Computed values

Ti4FeCo in Cmmm
functional: r2SCAN
mean atomic volume: 14.4 Å³ per atom

RhTeBr in P3m1
functional: r²SCAN+rVV10
electron DOS mass m_de: 1.6 m0
effective density of states in the conduction band at 300 K: 5.2e+19 cm⁻³
energy separation to the next conduction band: 0.43 eV
m_h*: 1.5 m0
valence-band density-of-states effective mass: 5.0 m0
N_v at 300 K: 2.8e+20 cm⁻³